[r2SCAN] Zn and Zr co-doped wurtzite AlN (16.7% and 16.7% of cation sites, respectively), (0001) film, biaxial strain ε = 0%, one Al32Zn8Zr8N48 quasirandom cell, lowest-lying unconstrained +P to −P path found, 48 f.u. (remark: not checked against measurements): energy barrier for polarization reversal = 71.1 meV per formula unit
[r2SCAN] tetragonal titanium aluminide in P4/mmm, self-supporting film (orientation (111), thickness 3.01 nm), 13-atomic-layer film, indexed in the four-atom cell setting (remark: magnetic here, unlike the bulk, perhaps spuriously; functionals differ widely on its moments): density of states at the Fermi level = 0.692 states/(eV atom)
[rev-vdW-DF2] AlN(10-10) surface with each top-layer Al capped by one NH2 and each top-layer N by one H, band of the N-H stretch of NH bonded to three Al (one mode per cell) at the reacting site after the step N-H* + N-Hf(NH2)3* → (N)2Hf(NH2)2* + NH3 (earlier: HfCl4 binds at N-H and loses Cl as HCl, then NH3 replaces the grafted group's Cl with NH2, releasing HCl (three times)), lateral cell size 0.9 nm² (remark: the product may have lower forms): bond length averaged over the stretching bonds = 1.035 angstrom
[rev-vdW-DF2] the reaction cyclo[C(CH3)(SiI3)CHCHCHCH]* → (MeCp)* + SiI3* on Sc/Si-terminated ScSi(010) (axes c < a < b) (remark: this method missed its lab check; it probably has a faster way to split; only an estimate, as no saddle converged; a reactant or product has no intact minimum): apparent activation energy relative to the gas-phase reactant = -1.73 eV
[r2SCAN] amorphous In-Ga-Zn oxide (In:Ga:Zn = 4:2:3), O atom (bonded to 3 In; 2.53 Å from the defect) at an O vacancy holding two H (charge 0; as two H on metals; the missing O was bonded to 1 In, 1 Ga and 2 Zn; nearest metals Ga at 1.6 Å, Zn at 1.9 Å, In at 2.5 Å, Zn at 2.7 Å and Zn at 3.4 Å) (remark: such values missed their lab check; a learned potential made the glass; the sign means little, as η is near 1): ¹⁷O C_Q = -4.14 MHz, EFG tensor asymmetry = 0.98
[RPBE on r²SCAN geometries] TiSi2 in Cmcm, Sb on Ti's site (remark: not checked against measurements): solution energy of Sb relative to bulk Sb and bulk Ti = 5.94 eV
[r2SCAN] zinc blende aluminum arsenide, hydrogen interstitial defect adjacent to a carbon substitutional on arsenic (H(i)–C(As)), q = -2 (remark: such values missed their lab check; one k-point can split like atoms by about 0.3 eV): initial-state As 3d core-level shift (CLS) in binding energy vs. pristine bulk, mean over 2 atoms 3.2 Å from the defect centre = -0.75 eV, initial-state As 3d core-level shift (CLS) in binding energy vs. pristine bulk, mean over 2 atoms 3.3 Å from the defect centre = -0.75 eV, initial-state As 3d core-level shift (CLS) in binding energy vs. pristine bulk, mean over 2 atoms 4.0 Å from the defect centre = -0.82 eV, initial-state As 3d BE shift vs. pristine bulk (one atom, 4.5 Å from defect center) = -0.52 eV, initial-state As 3d BE shift vs. pristine bulk (one atom, 4.8 Å from defect center) = -0.61 eV
[rev-vdW-DF2] acac-covered RuAl(110) with Al/Ru termination, 1.01 nm² cell, acac: acetylacetonate (remark: not checked against measurements; the surface itself rearranges): adlayer formation energy per adsorbate at 4.9 nm⁻², from CH4(g), H2O(g) and H2(g) = 4.83 eV
[HSE06 ΔSCF on r²SCAN+rVV10 geometries] bare r-SnO2(110) (rutile phase), C atom (in C5HF6O2; bonded to H and 2 C) of reacted hexafluoroacetylacetone (enol) (split into C5HF6O2 (on Sn) and H (on O)), adsorbed at an areal density of 0.78/nm² (remark: its lab check passed, but had no case like this; other products may be lower): C 1s binding energy (referenced to the vacuum level of the adsorbate-free surface, calibrated to one measured line) = 290.85 eV
[B3LYP-D4/C-PCM] second transition structure for HO2⁻ oxidation of the Si-Ge bond in water, SiH2(GeH3)-GeH3 cluster representing SiGe, 2 further explicit waters, etchant at 1 mol/L, multistep oxidation; at this point: Ge-O forms, Si-Ge breaks, O-O breaks and H transfer: r(Si–Ge_leaving) = 2.573 angstrom, modulus of the imaginary frequency ω_i = 388 cm⁻¹
[rev-vdW-DF2] surface reaction CH2CNHCH_ads → CH2CNHC_ads + H_ads on single-crystal Ni(111) (remark: this method missed its lab check): E_a from the adsorbed reactant = 0.77 eV
[r2SCAN] amorphous In-Ga-O with In:Ga = 1:2, Ga atom (bonded to 4 O; 3.76 Å from the defect) at an O vacancy (charge +2; the missing O was bonded to 3 Ga; nearest metals Ga at 2.2 Å, Ga at 2.6 Å, Ga at 2.6 Å, Ga at 3.1 Å and Ga at 3.2 Å) (remark: not checked against measurements; a learned potential made the glass; includes a lasting rearrangement of the glass; without the cell's charged background, about 0.2 eV higher per unit of positive charge; with the core hole its sign may differ): initial-state chemical shift of the Ga 1s binding energy from its mean in the defect-free film = -0.03 eV, initial-state chemical shift of the Ga 1s XPS binding energy from the same atom's defect-free value = 0.23 eV
[r²SCAN on r²SCAN+rVV10 geometries] adsorbate-free Mo(110), surface Mo atom (bonded to 10 Mo, and to C of the adsorbate; 0.1 Å above the adsorbate-free surface's top heavy atom) beside intact adsorbed CF2, adsorbed at an areal density of 0.89/nm² (remark: at best metastable, as a reacted form is lower): ground-state partial charge on Mo from Bader analysis = 0.28 e, Bader charge of Mo with the core hole (hole charge included) = -0.19 e
[rev-vdW-DF2] isolated Sn atom on 2×1-reconstructed Si(100) with each dimer atom capped by one H, before reaction with the surface (remark: the same calculation in r2SCAN+rVV10 missed its lab check; the intact adatom is only metastable; the program warned about an electronic state): adatom adsorption energy vs. free atom, sign chosen so that positive means bound = 1.14 eV
[PBE0-D3(BJ)/SMD//B3LYP-D4] Ge-Se bond breaking by OH⁻(aq) in GeSe modeled as a GeH2(OH)-SeGeH3 cluster, 3 more waters included explicitly, 1 mol dm⁻³ etchant, proceeds directly with no adduct (remark: this method missed its lab check): Gibbs free energy of activation ΔG‡ at 25 °C for the greatest climb from the reactants or any previously reached minimum = 38.5 kJ/mol, lg(k/s⁻¹) per bond from Eyring theory at 25 °C and c(etchant) = 1 mol/L = 6.0
[optB86b-vdW on r²SCAN geometries] cubic scandium trialuminide in Pm-3m, potassium substitutional on aluminum (KAl), element-rich limits at μ_i = μ_i(pure element) or where a vacancy formation energy reaches zero, other compounds neglected (remark: not checked against measurements): K impurity formation energy in the Al-rich limit, referenced to bulk K = 3.93 eV, K impurity formation energy in the Sc-rich limit, referenced to bulk K = 3.29 eV
[HSE06 on r²SCAN geometries] amorphous In-Zn-O with In:Zn = 1:5, Zn atom (bonded to 4 O; 3.44 Å from the defect) at an O vacancy holding one H (charge +1; as H on metal; the missing O was bonded to 1 In and 3 Zn; nearest metals Zn at 2.1 Å, Zn at 2.2 Å, Zn at 2.4 Å, In at 2.4 Å and Zn at 3.1 Å) (remark: such values missed their lab check; a learned potential made the glass): ⁶⁷Zn NQCC (C_Q) = 29.9 MHz
[PBEsol] individual antimony adatom on the surface of monolayer 1T-PtSe2, before reaction with the surface (remark: the same calculation in r2SCAN+rVV10 missed its lab check; the intact adatom is only metastable): adatom adsorption energy vs. free atom, sign chosen so that positive means bound = 0.91 eV
[HSE06] zinc blende boron nitride, magnesium substitutional on boron adjacent to a carbon substitutional on nitrogen (MgB–CN), charge -1, spin 1/2, about C3v symmetry, nucleus: C with 3 B at 1.54 Å and 1 Mg at 1.88 Å, part of the defect and with the most spin: carbon-13 contact hyperfine coupling = 76.0 MHz, axial component b of the carbon-13 hyperfine tensor (A∥ = a + 2b) = 71.1 MHz, Voronoi spin population of the atom = 0.639 electrons, s-projected spin magnetization within the atom's PAW sphere = 0.024 electrons, p contribution to the site's PAW-sphere spin magnetisation = 0.397 electrons
[r²SCAN+rVV10] hydroxylated alpha-Al2O3 (0001) carrying 15.3 × 10¹⁴ bridging OH/cm², gain peak (mostly the umbrella of CH3 bonded to Al; the higher in wavenumber of 2 such) in the infrared difference spectrum (after less before, reacting groups only, field normal to the surface, 20 cm-1 line width) of the step O-SiMe3* + Al2Me6 → O-Al2Me5* + SiMe4 (earlier: SiMe3(NMe2) binds at O-H and loses NMe2 as HNMe2), lateral cell size 1.4 nm² (remark: such values missed their lab check in r2SCAN+rVV10; the product may have lower forms): harmonic vibrational frequency = 1226 cm⁻¹
[r²SCAN on r²SCAN+rVV10 geometries] bare Ir(111), surface Ir atom (bonded to H and 9 Ir, and to Al of the adsorbate; 0.1 Å above the adsorbate-free surface's top heavy atom) beside the adsorbed product of the step AlHMe2 → AlMe2* + H*, coverage 0.98 per nm² (remark: the product may have lower forms): ground-state partial charge on Ir from Bader analysis = -0.48 e, Bader charge of Ir with the core hole (hole charge included) = -0.57 e
[TASK on r²SCAN+rVV10 geometries] shorted metal-ferroelectric-metal structure of Pca2_1 Hf0.5Zr0.5O2(001) with Mo(110) as top and bottom electrodes, 8 cation planes thick, ordered alloy, bcc Mo strained to fit the film, single domain, polarization counted from cubic fluorite, with Si in place of all the outermost cations at its top interface, polarized toward the top interface (remark: not checked against measurements; an interface reacted): out-of-plane E-field in the film (negative if depolarizing) = -3.5 MV/cm
[rev-vdW-DF2] reaction Ni(CH2CHCH2)(Cp)* → Ni(CH2CHCH)(Cp)* + H* on Ni-terminated δ-Ni2Si(100) (axes b < a < c) precovered with 22.9 Ni per nm², simulation cell of 1.05 nm² in the surface plane (remark: this method missed its lab check on clean surfaces' barriers; the barrier may be too high, as the path starts above the reactants' lowest state; the program warned about an electronic state): apparent activation energy relative to the gas-phase reactant = -3.56 eV
[a collision-limit estimate on ωB97M-V//PBE0-D3(BJ)] gas-phase reaction CuCp(PMe3) → CuCp + PMe3 (remark: not checked against measurements; unsure, as CCSD(T) disagrees): upper-bound log10 k(p→∞) at 200 °C, with k in s⁻¹ = -5.2, upper-bound log10 k(p→∞) at 300 °C, with k in s⁻¹ = -1.2, upper-bound log10 k(p→∞) at 400 °C, with k in s⁻¹ = 1.6
[RPBE//r²SCAN+rVV10] α-cristobalite SiO2(101) slab with 4.9 single Si–OH groups per square nanometer of surface, reaction O-Zr(C5H5)(NMe2)2* + NH3 → O-Zr(NH2)(NMe2)2* + CpH (co-reactant's ligand exchange; following O-H* + ZrCp(NMe2)3 → O-Zr(C5H5)(NMe2)2* + HNMe2; the grafted Zr is bonded to one O of the surface), periodic cell with a 1.63 nm² cross section (remark: r2SCAN+rVV10 missed its lab check on barriers; a barrierless path may exist; a higher saddle may lie on the way): E_a (from the adsorbed state) = 1.44 eV, E_TS relative to the separated reactants = 1.20 eV, E(TS) − E(adsorbed products) = 0.54 eV, overall energy barrier including desorption (largest rise from any state to a subsequent one) = 1.44 eV
[PBEsol on HSE06 geometries] monoclinic HfO2 in P21/c, Y on Hf's site next to Y on Hf's site, charge -1, spin 1/2, about C1 symmetry, nucleus: O with 3 Hf at 2.05 to 2.16 Å, 2.63 Å from the atom with the most spin (remark: a lower, rearranged state exists): ¹⁷O A_iso = -10.5 MHz, anisotropic ¹⁷O hyperfine coupling constant b (A∥ = a + 2b) = -19.9 MHz, ¹⁷O quadrupolar coupling constant C_Q = -1.90 MHz, Voronoi spin population of the atom = 0.128 electrons
[r2SCAN] O vacancy with Mg in place of Hf beside it near the interface of monoclinic HfO2(001) on amorphous SiO2, interface 1, 0.7 Å deep in the monoclinic HfO2 (remark: one site in one model; the same calculation in HSE06 missed its lab check): ε(0/-1) − E_VBM (monoclinic HfO2) = 4.35 eV
[HSE06] N on O's site near the interface of amorphous Al2O3 on amorphous InGa3Zn2O8, 6.3 Å into the amorphous InGa3Zn2O8 from interface 1, at a site bonded to 1 Ga + 2 In + 1 Zn (remark: one site in one model; the glass itself may hold the carrier; includes a wider rearrangement of the stack; not converged with the cell's size; an unsure charge correction; this method missed its lab check; includes rebonding): 1D configuration coordinate offset ΔQ, charge states +5/+3 = 29.2 amu^½ Å
[LAK ΔSCF on r²SCAN geometries] amorphous In-Zn oxide (In:Zn = 5:1), In atom (neighbours O at 1.99, 2.02, 2.07 and 2.08 Å; nearest metal In at 3.25 Å; 2.17 Å from the defect) at an O vacancy (charge +2; the missing O was bonded to 3 In; nearest metals In at 1.9 Å, In at 2.0 Å, In at 2.2 Å, In at 3.7 Å and In at 3.9 Å) (remark: not checked against measurements; a learned potential made the glass; without the cell's charged background, about 0.2 eV higher per unit of positive charge): In 3d BE shift vs. mean In BE of the defect-free film = 0.41 eV
[r2SCAN] amorphous InGaZnO4 (cooled at 3 K/ps), Zn atom (neighbours O at 2.05, 2.07, 2.15, 2.20 and 2.46 Å; nearest metal Ga at 2.77 Å; 3.36 Å from the defect) at an O vacancy holding one H (charge 0; as H on metal; the missing O was bonded to 2 In and 1 Ga; nearest metals Ga at 1.7 Å, In at 2.0 Å, In at 2.4 Å, Ga at 3.3 Å and Zn at 3.4 Å) (remark: not checked against measurements; a learned potential made the glass; it may ionize in a larger cell; the isotropic part lacks core polarization; this form is never the stable one in HSE06): Fermi contact term a_iso for ⁶⁷Zn = 159 MHz, smallest-magnitude principal component of the zinc-67 hyperfine interaction = 150 MHz, intermediate-magnitude principal value of the ⁶⁷Zn hyperfine tensor = 154 MHz, ⁶⁷Zn hyperfine tensor eigenvalue of greatest magnitude = 172 MHz
[RPBE//rev-vdW-DF2] SiH2I–I bond-breaking step SiH2I2* → SiH2I* + I* on Si-terminated NbSi2(10-12) with 7.8 CH3O nm⁻² preadsorbed, simulation cell of 1.53 nm² in the surface plane (remark: the saddle has no imaginary mode on a rigid slab; the surface itself rearranges; the layer rearranges into a higher form than its reference, and a lower one may exist; it binds differently on the clean surface): transition-state energy relative to that on the clean surface, both referenced to the gas phase = 5.42 eV
[binary-encounter-Bethe (BEB) theory on G0W0 levels//ωB97X-D3(BJ)] gaseous Mo(O)HCl, name: chlorohydridooxomolybdenum (remark: not checked against measurements): Maxwellian-averaged ionization rate coefficient at an electron temperature of 2 eV = 2.2e-16 m³/s, Maxwellian-averaged ionization rate coefficient at an electron temperature of 3 eV = 2e-15 m³/s, Maxwellian-averaged ionization rate coefficient at an electron temperature of 5 eV = 1.4e-14 m³/s, Maxwellian-averaged ionization rate coefficient at an electron temperature of 10 eV = 7.1e-14 m³/s